Computed values

1. tetragonal RhTa4 in I4/m, No. 87: DFT (r2SCAN) nearest neighbours (Ta–Rh) 2.80 Å
2. trigonal Ca4LaSr2 in P3m1, No. 156: DFT (r2SCAN) nearest neighbours (Ca–La) 3.88 Å, nearest neighbours (Ca–Ca) 3.97 Å, nearest neighbours (Sr–Sr) 4.03 Å
3. hexagonal AlMg15 in P-6m2, No. 187: DFT (r2SCAN) nearest neighbours (Mg–Al) 3.09 Å, nearest neighbours (Mg–Mg) 3.11 Å
4. tetragonal ordered Ta4.5Nb0.5Se0.5S1.5 in P4mm, No. 99: r²SCAN+rVV10 nearest neighbours (Nb–S) 2.52 Å, nearest neighbours (Ta–S) 2.53 Å, nearest neighbours (Ta–Se) 2.65 Å, nearest neighbours (Ta–Ta) 2.84 Å
5. Hf2TcRu in Fm-3m: DFT (r2SCAN) nearest neighbours (Hf–Ru) 2.80 Å, nearest neighbours (Hf–Tc) 2.80 Å
6. monoclinic Ac3O10Tc2 in C2/m, No. 12: DFT (r2SCAN) nearest neighbours (Tc–O) 1.85 Å, nearest neighbours (Ac–O) 2.47 Å
7. orthorhombic CuNi4Pt in Cmmm, No. 65: DFT (r2SCAN) nearest neighbours (Ni–Ni) 2.44 Å, nearest neighbours (Pt–Cu) 2.54 Å
8. monoclinic Sr2P2O7 (distrontium diphosphate) in C2/m, No. 12: DFT (r2SCAN) nearest neighbours (P–O) 1.52 Å, nearest neighbours (Sr–O) 2.48 Å
9. monoclinic F4NiSn in C2/c, No. 15: r²SCAN+U nearest neighbours (Ni–F) 1.99 Å, nearest neighbours (Sn–F) 2.17 Å
10. trigonal IrMgSiZn in P-3m1, No. 164: DFT (r2SCAN) nearest neighbours (Ir–Si) 2.37 Å, nearest neighbours (Zn–Zn) 2.65 Å, nearest neighbours (Mg–Ir) 2.77 Å
11. Hf4FeAl in P4/mcc: DFT (r2SCAN) nearest neighbours (Hf–Fe) 2.63 Å, nearest neighbours (Al–Al) 2.78 Å
12. hexagonal Bi2CoZr6 in P-62m, No. 189: DFT (r2SCAN) nearest neighbours (Zr–Co) 2.61 Å, nearest neighbours (Zr–Bi) 3.04 Å
13. Y2ScPd5Al2 in P4/mbm: DFT (r2SCAN) nearest neighbours (Pd–Al) 2.50 Å, nearest neighbours (Sc–Pd) 2.85 Å, nearest neighbours (Y–Al) 2.87 Å
14. monoclinic AgMoO5Pd in C2/c, No. 15: DFT (r2SCAN) nearest neighbours (Mo–O) 1.76 Å, nearest neighbours (Pd–O) 1.90 Å, nearest neighbours (Ag–O) 2.19 Å
15. monoclinic Br5CsU in C2/c, No. 15: r²SCAN+U nearest neighbours (U–Br) 2.72 Å, nearest neighbours (Cs–Br) 3.68 Å
16. monoclinic Fr2PuTe3 in C2/m, No. 12: r²SCAN+rVV10 nearest neighbours (Pu–Te) 3.10 Å, nearest neighbours (Fr–Te) 3.66 Å
17. C7H6N2O3S2 in C2/c: r²SCAN+rVV10 nearest neighbours (H–N) 1.02 Å, nearest neighbours (C–H) 1.08 Å, nearest neighbours (C–N) 1.31 Å, nearest neighbours (C–C) 1.38 Å, nearest neighbours (O–S) 1.46 Å, nearest neighbours (C–S) 1.74 Å
18. tetragonal Fe3Pt12V in P4/mmm, No. 123: DFT (r2SCAN) nearest neighbours (Fe–Pt) 2.71 Å, nearest neighbours (Pt–Pt) 2.74 Å, nearest neighbours (V–Pt) 2.74 Å
19. tetragonal Al2Ga2Sr in I4/mmm, No. 139: DFT (r2SCAN) nearest neighbours (Al–Al) 2.61 Å, nearest neighbours (Ga–Al) 2.64 Å, nearest neighbours (Sr–Al) 3.43 Å
20. trigonal Au2NiSb6 in P-31m, No. 162: r²SCAN+rVV10 nearest neighbours (Ni–Sb) 2.60 Å, nearest neighbours (Au–Sb) 2.77 Å
21. tetragonal Ba2Bi3 in P4/mbm, No. 127: r²SCAN+rVV10 nearest neighbours (Bi–Bi) 3.13 Å, nearest neighbours (Ba–Bi) 3.51 Å
22. rhombohedral CaO6P2Rb2 in R-3m, No. 166: DFT (r2SCAN) nearest neighbours (P–O) 1.53 Å, nearest neighbours (Ca–O) 2.34 Å, nearest neighbours (Rb–O) 2.99 Å
23. tetragonal Rh2SrTa in P4/mmm, No. 123: DFT (r2SCAN) nearest neighbours (Ta–Rh) 2.68 Å, nearest neighbours (Sr–Sr) 3.20 Å
24. monoclinic As3Hf2Sc in C2/m, No. 12: DFT (r2SCAN) nearest neighbours (Hf–As) 2.70 Å, nearest neighbours (Sc–As) 2.72 Å